First-principles data

According to r²SCAN, YRhBi (P-62m) has an interband ε2 at 3 eV of 18 and an interband ε2 at 5 eV of 11.

At the r²SCAN level, BaRuZn3 (Pm-3m) shows an interband ε2 at 0.5 eV of 38, an interband ε2 at 0.75 eV of 42, an interband ε2 at 1 eV of 23, an interband ε2 at 1.25 eV of 7.8, an interband ε2 at 1.5 eV of 4.3 and an interband ε2 at 2 eV of 8.2.

At the r²SCAN level, YZn2Sn2 (Cmcm) shows an interband ε2 at 3 eV of 17 and an interband ε2 at 5 eV of 5.8.

At the r²SCAN level, PaRuGa2 (P2_1/m) shows an interband ε2 at 3 eV of 19 and an interband ε2 at 5 eV of 12.

According to r²SCAN, Ba2Pt4InSn (P-3m1) has an interband ε2 at 0.5 eV of 68, an interband ε2 at 0.75 eV of 26, an interband ε2 at 1 eV of 11, an interband ε2 at 1.25 eV of 10, an interband ε2 at 1.5 eV of 11 and an interband ε2 at 2 eV of 7.0.

According to r²SCAN, Ta2MoPt (P4/mmm) has an interband ε2 at 0.5 eV of 58, an interband ε2 at 0.75 eV of 28, an interband ε2 at 1 eV of 21, an interband ε2 at 1.25 eV of 17, an interband ε2 at 1.5 eV of 26 and an interband ε2 at 2 eV of 48.

At the r²SCAN level, Ba2MgIn3Al4 (P-4m2) shows an interband ε2 at 3 eV of 17 and an interband ε2 at 5 eV of 4.1.

At the r²SCAN level, Sc3Zn3Ga2 (Cmcm) shows an interband ε2 at 3 eV of 10 and an interband ε2 at 5 eV of 10.

According to r²SCAN, SrPt2CuSi2 (P-3m1) has an interband ε2 at 3 eV of 8.5 and an interband ε2 at 5 eV of 5.9.

At the r2SCAN+rVV10 level, LiBa2Pd4Bi3 (P-4m2) shows an interband ε2 at 0.5 eV of 46, an interband ε2 at 0.75 eV of 31, an interband ε2 at 1 eV of 23, an interband ε2 at 1.25 eV of 17, an interband ε2 at 1.5 eV of 14 and an interband ε2 at 2 eV of 9.3.

According to r²SCAN, SrZn3Sn2 (C2/m) has an interband ε2 at 0.5 eV of 32, an interband ε2 at 0.75 eV of 34, an interband ε2 at 1 eV of 29, an interband ε2 at 1.25 eV of 31, an interband ε2 at 1.5 eV of 33 and an interband ε2 at 2 eV of 32.

According to r²SCAN, Sc2Cu2Ag (P4/mbm) has an interband ε2 at 3 eV of 8.4 and an interband ε2 at 5 eV of 5.9.